* initially clean Mo(100) surface with F at a coverage of 7.6 × 10¹⁴ cm⁻², recoil ejection of MoF from the surface, kick along the outward normal to the group MoF as a whole with ligands that it shared with its neighbours, which has 8 Mo-Mo and 1 F-Mo bonds to the surface and whose Mo lies 1.60 Å below the highest atom, 0.79 nm² cell at 0 K, one trajectory after a recoil of 7.767 eV: r²SCAN molecular dynamics force pulling the MoF back (at 174.03 fs) 0.51 eV/Å, force pulling the MoF back (at 219.8 fs) 0.20 eV/Å